DFT results

With hybrid DFT (HSE06), we obtain for Ba6Ho3AlO12 in P2/c (remark: 4f levels left out) a theoretical Eg of 4.75 eV. Calculations on SrBeGeO4 in Cc with GW (G₀W₀@r2SCAN) yield a theoretical Eg of 7.14 eV. Calculations on NaHf4S8 in F-43m with DFT-PBE yield a magnetization M of 0.00 Bohr magnetons per atom. Calculations on cubic KNbSn3 in Pm-3m with DFT (r2SCAN) (remark: the magnetic order is undecided) yield a magnetization M of 0.03 Bohr magnetons per atom.